## Cu₂HgSnSeTe₃ in Cm
DFT (r2SCAN) results
softest optical mode frequency at q = 0 (negative if unstable): 34.27 cm^-1

## PbTe in P6₃/mmc, under biaxial strain of +2.4% in the (112̄0) plane, other dimensions fixed
MACE-MPA-0 (machine-learned potential) results
softest optical mode frequency at q = 0 (negative if unstable): -45.76 cm^-1

## ZnNi2AuN in P4/mmm, on the lattice of MgNi2AuN
hybrid DFT (HSE06) results
remark: doubtful
softest optical mode frequency at q = 0 (negative if unstable): 103.3 cm^-1

## ordered Hg₀.₄Zn₀.₆S₀.₄Te₀.₆ in R3m
Stillinger-Weber (force field) results
softest optical mode frequency at q = 0 (negative if unstable): 29.63 cm^-1

## ordered AlP₀.₅As₀.₅ in Pmc2₁, pressurized to 6 GPa
DFT (r2SCAN) results
softest optical mode frequency at q = 0 (negative if unstable): 72.33 cm^-1
mean κ_lat (T = 300 K): 49.87 W m-1 K-1
mean phonon thermal conductivity κph at 300 K, excluding phonon-isotope scattering: 49.87 W m-1 K-1

## AgLaCuGa₂ in I4̄m2
DFT (PBEsol) results
softest optical mode frequency at q = 0 (negative if unstable): 37.40 cm^-1

## Y₆C₂NO₃ in C2/m, pressurized to 4 GPa
DFT (PBEsol) results
softest optical mode frequency at q = 0 (negative if unstable): 149.3 cm^-1

## NbAlN₂ in I4₁/amd
PET-OMat-S (machine-learned potential) results
softest optical mode frequency at q = 0 (negative if unstable): 164.5 cm^-1

## InMnGaF₆ in P312, under biaxial strain of +3% in the (0001) plane, other dimensions fixed
DFT (PBEsol) results
softest optical mode frequency at q = 0 (negative if unstable): 37.61 cm^-1

## KLiSnS₂ in C2/m, pressurized to 3 GPa
DFT (r2SCAN) results
softest optical mode frequency at q = 0 (negative if unstable): 27.54 cm^-1

## Ti2VCu in P42/mmc, on the lattice of Ti2VAu
PET-MAD-S 1.6 (machine-learned potential) results
softest optical mode frequency at q = 0 (negative if unstable): 113.1 cm^-1

## Sr₆S₅Se in C2/m
DFT (r2SCAN) results
softest optical mode frequency at q = 0 (negative if unstable): 97.50 cm^-1
mean κ_lat (T = 300 K): 7.388 W m-1 K-1
mean phonon thermal conductivity κph at 300 K, excluding phonon-isotope scattering: 7.450 W m-1 K-1